Calculated properties

Task: estimate the PET-MAD-S 1.6 (machine-learned potential) result for monoclinic HfN6Zr5 (C2/m, monoclinic).
Answer: volume 12 Å^3/atom

Task: estimate the vdW-DF-cx result for trigonal C2HfSiTa2 (P-3m1, trigonal) (external pressure of 2.5 GPa).
Answer: volume 13 Å^3/atom